{"compound": "bis(bis(trimethylsilyl)amido)germanium adsorbed on α-cristobalite SiO2(101) with 4.9 single silanols per nm²", "system": "adsorbed as the whole molecule, 0.61 per square nanometre", "method": "r2SCAN+rVV10", "shortest nonbonded distance from adsorbate Ge to surface H [Å]": 2.63, "largest change in Ge-N bond length on adsorption [Å]": -0.012, "largest change in Si-C bond length on adsorption [Å]": 0.012}
{"compound": "nickel monoaluminide", "space_group": "Pm-3m", "system": "Br bound to the Al vacancy, Br adjacent to 8 Ni and 6 Al", "method": "r2SCAN+rVV10 on rescaled r2SCAN geometries", "remark": "not checked against measurements; the small cell strains the interstitial, raising its energy; the lone vacancy reconstructs, with one Ni atom moved from its own site to a site of Al", "binding energy of interstitial Br to the vacancy (positive if they attract, without zero-point energy) [eV]": 5.67, "binding energy of interstitial Br to the vacancy (positive if they attract, with zero-point energy from r2SCAN) [eV]": 5.70}
{"compound": "gas-phase reaction BiMe2(nPr) → BiMe2 + nPr", "method": "CCSD(T)//PBE0-D3(BJ)", "remark": "not checked against measurements", "bond dissociation enthalpy at 298 K [kJ/mol]": 207.0}
{"compound": "the (21-32) twin boundary in hcp Ti", "method": "r2SCAN", "remark": "not checked against measurements; r2SCAN puts another bulk phase lower; may depend on the cell's size", "work of separation [J/m²]": 3.42}
{"compound": "sphalerite zinc(II) selenide", "system": "substitutional Ti on the Zn site (Ti_Zn)", "method": "G0W0@r2SCAN + r2SCAN relaxation energies", "remark": "less sure for a partly filled d or f shell; the host's gap may be too narrow; not converged with the cell's size; not checked against measurements", "transition level above valence band (+2/+1) [eV]": 0.92}
{"compound": "monoclinic HfO2(-111) with hydroxyl coverages of 2.3 OH/nm² (terminal) and 2.3 OH/nm² (bridging)", "system": "reaction O-H* + Hf(NMe2)4 → O-Hf(NMe2)3* + HNMe2 (first ligand exchange), slab model with a 1.31 nm² lateral cell", "method": "r2SCAN+rVV10", "length of the new Hf-O bond in the product [Å]": 1.91}
{"compound": "amorphous 2:3:1 indium-gallium-zinc oxide", "system": "O atom (bonded to 1 In and 2 Ga; 3.72 Å from the defect) at an O vacancy holding one H (charge +1; as H on metal; the missing O was bonded to 1 In and 2 Ga; nearest metals Ga at 1.8 Å, In at 2.2 Å, Ga at 2.9 Å, Ga at 3.4 Å and Ga at 3.6 Å)", "method": "HSE06 on r2SCAN geometries", "remark": "such values missed their lab check; a learned potential made the glass; includes a lasting rearrangement of the glass", "quadrupole coupling C_Q of ¹⁷O [MHz]": 5.10}
{"compound": "Si(100)-(2×1) surface made up of H–Si–Si–OH dimers with all OH groups on one side of the row", "system": "band of the symmetric C-H stretch of CH3 bonded to C (3 modes per cell) at the reacting site after the step O-H* + Hf(NEtMe)4 → O-Hf(NEtMe)3* + HNEtMe, computational cell 1.2 nm² in area", "method": "r2SCAN+rVV10", "remark": "the product may have lower forms", "harmonic wavenumber (intensity-weighted mean) [cm-1]": 3014, "anharmonic wavenumber (Morse estimate) [cm-1]": 2885, "harmonic wavenumber with D in place of H [cm-1]": 2165}
{"compound": "bare Mo(110)", "system": "surface Mo atom (bonded to 10 Mo, and to 2 Si of the adsorbate; 0.1 Å above the adsorbate-free surface's top heavy atom) beside intact adsorbed Si2H6, coverage 0.89 per nm²", "method": "RPBE ΔSCF on r2SCAN+rVV10 geometries", "remark": "its lab check passed, but had no case like this; partly dissociated, with a bond stretched by over 18%; at best metastable, as a reacted form is lower", "core-level Mo 3d5/2 binding energy (from the Fermi level, calibrated to one measured line) [eV]": 227.66, "core-level Mo 3d5/2 binding-energy shift (relative to the substrate's own line) [eV]": -0.24}
{"compound": "amorphous InGaZnO4", "system": "O atom (bonded to 2 In, 1 Ga and 1 Zn; 3.17 Å from the defect) at an O vacancy holding one H (charge -1; as H on metal; the missing O was bonded to 2 In and 1 Zn; nearest metals In at 2.0 Å, In at 2.1 Å, Zn at 2.4 Å, Ga at 2.8 Å and Ga at 2.9 Å)", "method": "r2SCAN", "remark": "such values missed their lab check; a learned potential made the glass; metals trap two of the electrons, and in HSE06 such forms are almost never as stable as charge +1", "quadrupole coupling C_Q of ¹⁷O [MHz]": -2.71, "field-gradient asymmetry η": 0.72}
{"compound": "boron monophosphide", "space_group": "F-43m", "system": "(111) extrinsic stacking fault, repeat distance 50 Å", "method": "HSE06 on r2SCAN geometries", "calculated band gap without the fault [eV]": 1.959}
{"compound": "pair of neutral Fe and Tc atoms in vacuum", "system": "lowest state found, E(AB) − E(A) − E(B)", "method": "scalar-relativistic r2SCAN", "remark": "not checked against measurements; r2SCAN's free Tc atom has a configuration that isn't the lowest in CCSD(T)", "interaction energy (1.5 Å apart) [eV]": 3.802, "interaction energy (1.6 Å apart) [eV]": 1.223, "interaction energy (1.8 Å apart) [eV]": -0.738, "interaction energy (2 Å apart) [eV]": -1.665}
{"compound": "dicobalt hexacarbonyl tert-butylacetylene adsorbed on bare Ru(0001)", "system": "adsorbed as the whole molecule, 0.63 per square nanometre", "method": "vdW-DF2", "remark": "the same calculation in r2SCAN+rVV10 missed its lab check; partly dissociated, with a bond stretched by over 18%", "adsorption energy (negative if bound) [eV]": -2.52}
{"compound": "near-interfacial (V_O + 2 H) defect in the a-Al2O3/bixbyite In2O3(001) heterostructure", "system": "0.0 Å away from interface 1, within the bixbyite In2O3", "method": "HISS", "remark": "one site in one model; the passivant doesn't stay bonded at the defect; a nearby site is lower; a lower state of another sort isn't counted; its depth differs with its charge; the same calculation in HSE06 missed its lab check", "transition level above valence band of bixbyite In2O3 (+4/+2) [eV]": 2.02}
{"compound": "the reaction CH3NCH* → CH3NC* + H* on Si-terminated MnP-type RhSi(011) (axes b < a < c)", "method": "harmonic transition-state theory on rev-vdW-DF2", "remark": "this method missed its lab check on barriers", "log10 of the forward rate constant in s⁻¹ (200 °C)": 2.0, "log10 of the forward rate constant in s⁻¹ (300 °C)": 4.0, "log10 of the forward rate constant in s⁻¹ (400 °C)": 5.4, "log10 of the backward rate constant in s⁻¹ (300 °C, per site at unit coverages)": 8.6}
{"compound": "gaseous Ga(NH3)", "system": "name: amminegallium", "method": "r2SCAN-D4//ωB97X-D3(BJ)", "remark": "not checked against measurements", "vertical ionization energy [eV]": 5.12, "adiabatic ionization energy [eV]": 5.11, "adiabatic electron affinity (the anion is in loosely held pieces) [eV]": 0.22, "anion vertical detachment energy (the anion is in loosely held pieces) [eV]": 0.59}
{"compound": "fluorinated anatase TiO2(101) with an F coverage of 10.3 nm⁻²", "system": "reaction Ti(acac)* + 3 F* → Ti vacancy + TiF3(acac)(g) at a top Ti atom (originally bonded to 4 O and 2 F), periodic surface cell, 1.16 nm² in area", "method": "HSE06-D3(BJ)//r2SCAN+rVV10", "remark": "not checked against measurements", "desorption energy of the etch product [eV]": 3.84}
{"compound": "tantalum disilicide", "space_group": "P6_222", "system": "substitutional Au on the Ta site (Au_Ta)", "method": "r2SCAN", "Bader charge of Au [e]": -0.73, "magnetic moment of Au [μB]": 0.0, "relaxation volume [Å³]": 2.9, "shortest Au-Si distance [Å]": 2.64, "shortest Au-Ta distance [Å]": 3.23}
{"compound": "niobium subnitride", "space_group": "P-31m", "system": "Mo diffusion via vacancies, substitutional on the Nb site, paired with V_Nb", "method": "r2SCAN", "remark": "this method missed its lab check; a lower path may be missing", "activation energy of diffusion at a fixed vacancy concentration [eV]": 3.04}
{"compound": "gaseous HSCH2CH2SH⁺", "system": "doublet, cation of: 1,2-ethanedithiol", "method": "ωB97X-D3(BJ)", "Hirshfeld charge on each SH group [e]": 0.37, "Hirshfeld charge on each CH2 group [e]": 0.13, "Hirshfeld spin population on each SH group": 0.48, "Hirshfeld spin population on each CH2 group": 0.02}
{"compound": "pristine (110) facet of W", "system": "ordered monolayer of the alcohol C18H38O (R-OH → RO* + ½ H2, R = octadecyl), packing density 3.54 molecules/nm², 1 per supercell", "method": "optB88-vdW on rev-vdW-DF2 geometries", "remark": "this kind of calculation missed its lab check; such changes were mostly too negative; noisy by about 0.05 eV", "change in work function on coating [eV]": -1.94}
{"compound": "CH3CHCH2 on the Si-terminated (110) surface of Mo3Si", "method": "RPBE//rev-vdW-DF2", "remark": "the same calculation in rev-vdW-DF2 missed its lab check", "adsorption energy (negative if bound) [eV]": 0.07, "formation energy (against CH4(g) and H2(g)) [eV]": 3.11}
{"compound": "O2* dissociation into 2 O* on the Co/Si-terminated CoSi(100) surface", "method": "r2SCAN+rVV10//rev-vdW-DF2", "remark": "the same calculation in rev-vdW-DF2 missed its lab check; it probably has a faster way to split; the slab's lower magnetic state isn't used", "activation barrier from the adsorbed reactant [eV]": 0.22, "energy of the transition state relative to the gas-phase reactant [eV]": -2.06}
{"compound": "corundum (aluminium oxide)", "system": "substitutional Pd on the Al site (Pd_Al), spin state with total moment 0 μB for defect charge +1 and 1 μB for defect charge 0", "method": "HSE06 + one-dimensional multiphonon theory", "remark": "such values missed their lab check badly, and real capture can be far faster", "direct multiphonon capture cross-section at 300 K (hole capture at charge 0) [cm²]": 1.6e-21, "direct multiphonon capture cross-section at 150 K (hole capture at charge 0) [cm²]": 1.2e-21, "direct multiphonon capture cross-section at 450 K (hole capture at charge 0) [cm²]": 3.6e-21, "direct multiphonon capture coefficient at 300 K (hole capture at charge 0) [cm³/s]": 1.3e-14, "activation energy of the capture cross-section near 300 K (hole capture at charge 0) [eV]": 0.03}